First-principles data

crystal	symmetry	case	method	remark	result	measured
antiperovskite Lu<sub>3</sub>InN	No. 221	-	r2SCAN+rVV10	-	enthalpy of formation -1.20 eV/atom	-
In<sub>2</sub>Al<sub>3</sub>PAs<sub>4</sub>	No. 119	-	hybrid DFT (HSE06)	-	calculated band gap 1.81 eV	-
Ba<sub>2</sub>SrIn<sub>2</sub>As<sub>3</sub>P	No. 8	-	hybrid DFT (HSE06)	-	V/N 29.8 Å³/atom	-
Zr<sub>2</sub>VIn	No. 123	cell parameters taken from Zr<sub>2</sub>TaIn	DFT (PBEsol)	doubtful	magnetic moment 0.24 μ_B/atom	-
Sr<sub>2</sub>SiO<sub>4</sub>	No. 139	-	DFT (PBEsol)	-	V/N 11.9 Å³/atom	-
Sc<sub>2</sub>MoN<sub>4</sub>	No. 70	-	optB88-vdW	doubtful: it includes the strain energy of another functional's geometry	enthalpy of formation -1.30 eV/atom	-
Fe<sub>2</sub>Pd<sub>2</sub>Al	No. 166	cell parameters taken from Fe<sub>2</sub>Co<sub>2</sub>Al	PBEsol+DMFT	-	largest local d moment surviving at long times in the paramagnet 2.119 μB; maximum instantaneous local moment of a d shell 2.480 μB	-
In<sub>3</sub>Al<sub>2</sub>NP<sub>4</sub>	No. 160	-	DFT (PBEsol)	-	V/N 21.2 Å³/atom	-
WSnS<sub>2</sub>Te<sub>2</sub>	No. 5	-	hybrid DFT (HSE06)	-	enthalpy of formation -0.17 eV/atom	-
LiCaCO<sub>3</sub>F	No. 187	-	DFT (PBEsol)	-	enthalpy of formation -2.37 eV/atom	-
ZnAu<sub>2</sub>Al	No. 8	-	DFT (PBEsol)	-	bulk modulus K 131 GPa	-
polar orthorhombic HfO<sub>2</sub>	No. 29	[100]–[010] shear strain: +3.6%	hybrid DFT (HSE06)	-	calculated band gap 5.99 eV	unstrained HfO2 (monoclinic, P21/c): band gap 5.8 eV
MoZnAl2	I-4m2	-	SevenNet-0 (machine-learned potential)	-	modulus of rigidity (Hill average) 22.19 GPa; Hill Young's modulus E<sub>H</sub> 63.44 GPa; elastic stiffness coefficient c<sub>11</sub> 154.7 GPa; elastic stiffness coefficient c<sub>12</sub> 150.1 GPa; elastic stiffness coefficient c<sub>13</sub> 128.0 GPa; elastic stiffness coefficient c<sub>33</sub> 241.7 GPa	-
LaCoGa<sub>5</sub>	No. 123	-	MACE-MPA-0 (machine-learned potential)	-	lowest zone-center optical phonon frequency (negative if imaginary) 31.70 cm^-1	-
Ni<sub>2</sub>CuIn	No. 123	-	hybrid DFT (HSE06)	-	lowest zone-center optical phonon frequency (negative if imaginary) 121.2 cm^-1	-
MnOsAl	No. 129	-2% strain applied along the [100] axis	DFT (PBEsol)	-	lowest zone-center optical phonon frequency (negative if imaginary) 65.99 cm^-1	-